Compound  Space group  Case  Functional  Remark  Step-step repulsion coefficient A (in an energy per length of A/w² for terraces of width w) [meV Å]
Mo  Im-3m  [-111] step on the (211) surface, unreconstructed, one layer high  DFT-PBEsol  not checked against measurements; not resolved from the numerical error  -282
Pt  Fm-3m  step along [010] on the (100) surface, unreconstructed, one layer high  RPBE on rescaled PBEsol geometries  not checked against measurements; not resolved from the numerical error  455